| formula | symmetry | theory | theoretical band gap [eV] |
|---|---|---|---|
| MnGa2TeS3 | P1 | r2SCAN | 2.10 |